Simulation summary

## rhenium (Re) [P63/mmc], vacancy-mediated migration of aluminum, Re-site substitutional–vacancy pair, vacancy also on the Re site
RPBE on r2SCAN geometries results
remark: not checked against measurements
migration barrier (in all three dimensions): 1.64 eV
top of the highest hop in which the guest moves (above the lowest guest-vacancy pair): 1.08 eV
solute-vacancy binding energy (positive if they attract): 0.18 eV

## RuTi [Pm-3m], Al migration by the vacancy mechanism, on Ti's site, paired with a vacancy of Ti
r2SCAN results
remark: not checked against measurements; an upper bound; activation energies built on it missed their lab check
migration barrier (in all three dimensions): 2.71 eV
top of the highest hop in which the guest moves (above the lowest guest-vacancy pair): 2.34 eV